First-principles data

At the r2SCAN with HSE06 band edges level, Gd on Bi's site in Bi2TeO6 (P21/c) (in equilibrium with the phases into which the crystal would decompose) shows a defect formation energy at the valence band maximum (q = +1) of -0.05 eV, a defect formation energy at the valence band maximum (q = 0) of 0.95 eV, a defect formation energy at the valence band maximum (q = -1) of 5.18 eV and a defect formation energy at the valence band maximum (q = -2) of 8.15 eV.